Computed values

When SnZn$_2$GeSb$_4$ (I$\bar{4}$) is calculated with r²SCAN (remark: doubtful: the gap is so narrow that the bands may be crossed or inverted), the calculated smallest direct gap is 0.141 eV. When ordered AlAs$_{0.8}$Sb$_{0.2}$ (I$\bar{4}$m2) is calculated with vdW-DF3-opt2, the volume is 24.4 Å³/atom. When ScAlN2 (C2/m) (+1% uniaxial strain along [100]) is calculated with LDA, the calculated band gap is 0.61 eV. We ran r2SCAN+D3(BJ) on Bi$_2$SeTe$_2$ (C2/m) and found that its calculated band gap is 0.55 eV. Experiment gives Bi2SeTe2 (R-3m) a band gap of 0.3 eV (n-type).